DFT results

formula & symmetry & case & functional & remark & substitution energy [eV] \\
\hline
Pt3In2 & P63/mmc, hexagonal & Pb_In defect (site 2 of 3), 1 of 16 replaced & DFT (PBEsol) & - & 1.0 \\
LN & Pm, monoclinic & N_O defect (2-fold site), 1 of 18 replaced & AM05 & doubtful: it includes the strain energy of another functional's geometry & 5.1 \\
MnCo2Ge & Fm-3m, cubic & In_Ge defect, 1 of 8 replaced & DFT (PBEsol) & - & 1.3 \\
YScSe2 & P4/mmm & P substituting for Se (next to 2 Sc and 4 Y), 1 in 16 & r2SCAN+SOC & doubtful: it includes the strain energy of another functional's geometry & -0.4 \\
Ga4AlP3Sb2 & Cm, monoclinic & Ge_Ga defect (site 2 of 4), 1 of 12 replaced & PET-MAD-S 1.6 (machine-learned potential) & - & 1.0 \\
La4GaSn3 & Pmm2 & Zn substituting for Ga, 1 in 4 & hybrid DFT (HSE06) & - & 0.8 \\
La2PdAu3Ge4 & P-4m2, tetragonal & Al_Ge defect (site 2 of 3), 1 of 16 replaced & DFT (PBEsol) & - & -0.5 \\
Ca4IrO6 & R-3c, rhombohedral & In_Ca defect (8-fold site), 1 of 16 replaced & DFT (PBEsol) & - & 3.9 \\
Co3Si & P63/mmc, hexagonal & Ru_Si defect, 1 of 6 replaced & OFR2 & doubtful: it includes the strain energy of another functional's geometry & 1.8 \\
LaAuBi2 & P4/nmm & Ni substituting for Au, 1 in 8 & DFT (PBEsol) & - & 0.8 \\
cubic pyrochlore calcium pyroniobate & - & Fe_Nb defect, 1 of 8 replaced & vdW-DF2 & doubtful: it includes the strain energy of another functional's geometry & 6.4 \\
orthorhombic perovskite YGaO3 & - & Ge_O defect (4-fold site), 1 of 24 replaced & SCAN+rVV10 & doubtful: it includes the strain energy of another functional's geometry & 10.6 \\
lead(II,IV) oxide & Pbam, orthorhombic & Ga_Pb defect (site 2 of 2), 1 of 12 replaced & DFT (r2SCAN) & - & -0.2 \\
6R-TaSe2 & R3m & Rh substituting for Ta (site 1 of 2), 1 in 8 & rVV10 & - & 0.8 \\
Ti3NbMn4 & Pmmm & V substituting for Ti (14-fold site), 1 in 12 & optB88-vdW & doubtful: it includes the strain energy of another functional's geometry & 0.1 \\
La2Fe3 & P-3m1, trigonal & Ru_Fe defect (6-fold site), 1 of 18 replaced & DFT (r2SCAN) & - & -0.4 \\